Calculated properties

t-HfO2, at 4 gigapascals; DFT (PBEsol); unit-cell parameter a: 3.535 Å; c-axis length: 5.086 Å; mass density: 11.00 g/cm³; mean nearest-neighbour distance: 2.056 Å; minimum first-shell coordination distance d_min of O: 2.056 Å; first-shell O bond distance (max.): 2.056 Å; vs measured: HfO2 (phase not stated) at ambient pressure: density = 10.108 g/cm³ (X-ray diffraction)